DFT results

At the DFT-r2SCAN level, ZrRh3Al2 intermetallic [P4/mmm, tetragonal] shows a reflectance (450 nm) of 46 %, a reflectance (550 nm) of 54 %, a reflectance (633 nm) of 55 % and a reflectance (650 nm) of 55 %.
According to DFT-r2SCAN, lanthanum ruthenium boride (LaRuB4) [Pbam, orthorhombic] has a reflectance (450 nm) of 44 %, a reflectance (550 nm) of 45 %, a reflectance (633 nm) of 44 % and a reflectance (650 nm) of 44 %.
According to DFT-r2SCAN, Ta4Nb4Mo3 intermetallic [C2/m, monoclinic] has a reflectance (450 nm) of 55 %, a reflectance (550 nm) of 58 %, a reflectance (633 nm) of 58 % and a reflectance (650 nm) of 58 %.
At the DFT-r2SCAN level, Zr2NbPt intermetallic [P4/mmm, tetragonal] shows a reflectance (450 nm) of 55 %, a reflectance (550 nm) of 62 %, a reflectance (633 nm) of 63 % and a reflectance (650 nm) of 63 %.